HSE06 ΔSCF predicts that a Hf atom (bonded to 6 O at 1.98 to 2.41 Å and 2 F at 2.09 to 2.35 Å; bonded to the added F; 1.4 Å into the orthorhombic Hf0.5Zr0.5O2 from the interface) at an O vacancy with added 2 F (charge +2; 0.3 Å into the orthorhombic Hf0.5Zr0.5O2 from the interface) in a stack of (100)-oriented orthorhombic Hf₀.₅Zr₀.₅O₂ on amorphous SiO₂ (remark: atoms' shifts narrowly missed their lab check; one small model of the interface; the alloy is an ordered stand-in; the defect has rebonded away from its first site; the frozen core made Hf's shifts 21% too large in test molecules) has a core-level Hf 4f binding-energy shift (relative to the same atom without the defect) of 1.51 eV.